DFT results

## CdZnSSe in No. 6, (010) surface, 18.1 Å film
HSE06 hybrid DFT results
electron affinity: 3.88 eV

## Sc5P4Se in No. 87
MS0 results
density of states within about 0.4 eV of the Fermi level: 0.194 states/eV per atom

## AlBN2 in No. 160, (11-20) surface, 4.3 Å film
SCAN+rVV10 results
electron affinity: 3.51 eV

## CaMg5La2 in No. 139, (100) surface, 7.4 Å film
HSE06 hybrid DFT results
density of states within about 0.2 eV of the Fermi level: 0.876 states/eV per atom

## InGaAl2Se6 in No. 8
HSE06+D3(BJ) results
remark: doubtful: it includes the strain energy of another functional's geometry
energy of mixing from InAlSe3 and GaAlSe3 in the Cmc21 structure: 4.235 meV/atom

## Rh3Ni7 in No. 12
r2SCAN meta-GGA results
density of states within about 0.2 eV of the Fermi level: 1.095 states/eV per atom
spin polarisation near the Fermi level: -65.90 %
largest spin moment on one atom: 0.935 μB

## MoTe2, sheet
optB86b-vdW results
ionization energy: 5.05 eV

## Mg4Pd5Cu in No. 123
optB88-vdW results
remark: doubtful: it includes the strain energy of another functional's geometry
formation energy: -0.61 eV/atom

## Ga5Al2N5P2 in No. 1, neutral vacant Al site (Va_Al) (4-fold site), 28-atom cell
r2SCAN meta-GGA results
remark: doubtful: the result may have an error that comes from the set-up or the analysis
mean outward shift of the defect site's first shell of neighbours: 0.231 Å

## RbNbAsO5Cl in No. 129, (100) surface, 6.7 Å film
DFT (PBEsol) results
calculated smallest direct gap: 3.558 eV

## Ti3MoNi2 in No. 123, neutral vacant Ti site (Va_Ti) (next to 4 Mo, 4 Ni and 6 Ti), 24-atom cell
MS0 results
density of states within about 0.4 eV of the Fermi level: 0.971 states/eV per atom

## AgAuTe in No. 12
SCAN+rVV10 results
calculated band gap: 0.00 eV

## YCu4Ga8 in No. 12
HSE06 hybrid DFT results
density of states within about 0.4 eV of the Fermi level: 0.233 states/eV per atom

## Zr3Fe2Au in No. 123, (101) surface, 5.9 Å film
DFT (PBEsol) results
density of states within about 0.2 eV of the Fermi level: 1.035 states/eV per atom
spin polarisation near the Fermi level: 6.55 %

## Ta4CoSi in No. 124, (101) surface, 3.9 Å film
r2SCAN meta-GGA results
work function: 4.26 eV

## CaMnFeSi2 in No. 119, Ge at the Si position (Ge_Si), 25% Ge
PBEsol+DMFT results
largest lasting moment of a d shell in the paramagnet: 2.372 μB
largest instantaneous moment of a d shell: 2.854 μB

## 1T-vanadium disulfide in No. 164, Cd at the vanadium position (Cd_V), 1 in 9
r²SCAN+D3(BJ) results
density of states within about 0.4 eV of the Fermi level: 0.538 states/eV per atom
spin polarisation near the Fermi level: 73.44 %
net spin moment of the cell: 6.056 μB
largest spin moment on one atom: 1.149 μB

## HgZn2S3 in No. 8, Sb at the S position (Sb_S) (next to 2 Hg and 2 Zn), 1 in 15
HSE06 hybrid DFT results
calculated gap between filled and empty levels: 0.694 eV
net spin moment of the cell: 0.999 μB
largest spin moment on one atom: 0.345 μB

## LuTlPo2 in No. 166
optB88-vdW results
volume: 36.4 Å³/atom

## MoPt2 in C2/m
PBEsol+DMFT results
largest lasting moment of a d shell in the paramagnet: 0.126 μB
largest instantaneous moment of a d shell: 1.788 μB
mass enhancement of the quasiparticles: 1.080

## Mn2PtNi9 in No. 65
optB86b-vdW results
density of states within about 0.4 eV of the Fermi level: 1.353 states/eV per atom
spin polarisation near the Fermi level: -11.56 %
largest spin moment on one atom: 3.123 μB

## Mg4La2PtPd in No. 38
SevenNet-0 (machine-learned potential) results
formation energy: -0.61 eV/atom

## RbNaO in P4/nmm, (100) surface, 6.1 Å film
BLYP+D3(BJ) results
remark: doubtful: it includes the strain energy of another functional's geometry
surface energy: 0.97 J/m2

## Cr2Se3 in P-31c, Zn substituting for Cr (site 2 of 3), 1 in 16
optB86b-vdW results
remark: doubtful: the average over energy may be far from the value at the Fermi level itself, and can even change the other way
spin polarisation near the Fermi level: 79.20 %